1. monoclinic MnCr$_2$Se$_4$ in C2/m, monoclinic, (30-1) slab: r²SCAN (remark: may be polar) γ$_{surf}$ 0.6 J/m2
2. tetragonal AgCuCdSiS$_4$ in I-4, tetragonal, (110) slab: r²SCAN γ$_{surf}$ 0.6 J/m2
3. tetragonal Ag$_3$GeTe$_4$ in I-42m, tetragonal, (001) slab: r2SCAN+rVV10 γ$_{surf}$ 0.4 J/m2
4. rhombohedral Ag$_3$Zn$_2$SbO$_6$ in R-3c, rhombohedral, (10-11) slab: r²SCAN (remark: may be polar) γ$_{surf}$ 1.1 J/m2
5. cubic V$_2$SiO$_4$ in Fd-3m, cubic, (310) slab: r2SCAN+U γ$_{surf}$ 2.0 J/m2
6. monoclinic OsSbTe in P2$_1$/c, monoclinic, (001) slab: r2SCAN+rVV10 γ$_{surf}$ 1.4 J/m2
7. rhombohedral Ca$_3$IrO$_6$ in R-3, rhombohedral, (11-20) slab: r²SCAN γ$_{surf}$ 1.1 J/m2
8. orthorhombic Tb$_2$Co$_3$Ge$_5$ in Ibam, orthorhombic, (101) slab: PBEsol γ$_{surf}$ 1.3 J/m2
9. orthorhombic ZnSiN2 in Pna21, (010) surface: r²SCAN γ$_{surf}$ 2.2 J/m2
10. monoclinic LaCuTeS in P2$_1$/c, monoclinic, (102) slab: r²SCAN γ$_{surf}$ 0.5 J/m2
11. orthorhombic AgMg$_2$GaS$_4$ in Pmn2$_1$, orthorhombic, (010) slab: r²SCAN γ$_{surf}$ 0.5 J/m2
12. indium monotelluride-II, (100) slab: r2SCAN+rVV10 γ$_{surf}$ 0.4 J/m2
13. monoclinic Ti$_5$Ru in C2/m, monoclinic, (001) slab: r²SCAN γ$_{surf}$ 2.2 J/m2
14. orthorhombic trifluoromethyl iodide (CIF$_3$) in Cmce, orthorhombic, (203) slab: r2SCAN+rVV10 γ$_{surf}$ 0.1 J/m2
15. monoclinic Ba$_3$Ag$_3$Zn in C2/m, monoclinic, (100) slab: r²SCAN γ$_{surf}$ 0.5 J/m2
16. trigonal Pd$_2$InSe$_3$ in P-3m1, trigonal, (0001) slab: r²SCAN γ$_{surf}$ 0.3 J/m2
17. rhombohedral antimony tritelluride (Sb$_2$Te$_3$) in R-3m, rhombohedral, (0001) slab: r2SCAN+rVV10 γ$_{surf}$ 0.2 J/m2
18. monoclinic Ba$_8$Bi$_4$O$_3$ in C2, monoclinic, (010) slab: r2SCAN+rVV10 γ$_{surf}$ 0.5 J/m2
19. La2NiRhO6 in P21/c, (110) surface: r²SCAN γ$_{surf}$ 1.5 J/m2
20. Zn2PI in I-42d, (102) surface: r²SCAN γ$_{surf}$ 0.5 J/m2
21. rhombohedral HfZr$_2$Co$_9$ in R-3m, rhombohedral, (01-18) slab: r²SCAN γ$_{surf}$ 2.3 J/m2
22. tetragonal MgZrGa$_2$ in P4/mmm, tetragonal, (100) slab: r²SCAN γ$_{surf}$ 1.2 J/m2
23. Mg2Ni2Sn in Immm, (110) surface, no spin: r2SCAN+rVV10 γ$_{surf}$ 1.3 J/m2
24. tetragonal Sc$_2$ZnGe$_2$ in P4/mbm, tetragonal, (221) slab: r²SCAN γ$_{surf}$ 1.3 J/m2